Calculated properties

When an antiparallel bilayer of PtS2 in AbC AcB stacking (under a vertical pressure of 2 GPa, sites lettered from the bottom, anions in capitals) is calculated with HSE06 on r2SCAN+rVV10 geometries (remark: not checked against measurements), the calculated band gap Eg is 1.76 eV.

When wurtzite Ga0.75Sc0.25N with compensating vacancies on 2.08% of the cation sites and compensating vacancies on 2.08% of the N sites (stress-free, one quasi-random Ga35Sc12N47 cell) is calculated with r2SCAN+rVV10 (remark: the same calculation in HSE06 missed its lab check), the calculated band gap Eg (counting any defect levels) is 1.37 eV.

When the P21/c phase of HfO₂ (in-plane cell vectors of the polar phase's (111) plane scaled by -2% biaxial strain, own orientation of lowest energy) is calculated with HSE06 on r2SCAN+rVV10 geometries (remark: not checked against measurements; the monoclinic phase is strongly distorted), the calculated band gap Eg is 6.26 eV.

When tetragonal (P42/nmc) Hf0.5Zr0.5O2 with Zn on 3.12% of the cation sites and compensating vacancies on 1.56% of the O sites (clamped to the polar phase's (001) plane at 0% biaxial strain, in its own lowest orientation, one quasi-random Zr16Hf15ZnO63 cell) is calculated with r2SCAN (remark: not checked against measurements; the tetragonal cell is distorted, and is tetragonal only on average), the calculated band gap Eg (counting any defect levels) is 4.50 eV.

When Ga-substituted Al₀.₆₇Sc₀.₃₃N in the layered hexagonal phase, kept flat, with Ga at 16.7% cation-site occupancy (relaxed lattice parameters and positions (zero stress), one Al₂₄Sc₁₆Ga₈N₄₈ SQS, no configurational averaging) is calculated with PBEsol (remark: the same calculation in HSE06 missed its lab check), the calculated band gap Eg (counting any defect levels) is 1.62 eV.

We ran HSE06 on r2SCAN+rVV10 geometries on B-substituted GaN in the layered hexagonal phase, kept flat, with B at 20.8% cation-site occupancy (relaxed lattice parameters and positions (zero stress), one Ga₃₈B₁₀N₄₈ SQS, no configurational averaging) (remark: this method missed its lab check) and found that its calculated band gap Eg (counting any defect levels) is 2.94 eV.

When monoclinic (P21/c) Hf0.5Zr0.5O2 with Se on 3.12% of the anion sites (relaxed lattice parameters and positions (zero stress), one Hf₁₆Zr₁₆O₆₂Se₂ SQS, no configurational averaging) is calculated with r2SCAN (remark: not checked against measurements), the calculated band gap Eg (counting any defect levels) is 2.52 eV.

We ran HSE06 on wurtzite GaN with 33.3% Sc on the cation sublattice, the Sc atoms occupying only every other basal plane (fully relaxed Ga₃₂Sc₁₆N₄₈ supercell) (remark: this method missed its lab check) and found that its calculated band gap Eg (counting any defect levels) is 3.51 eV.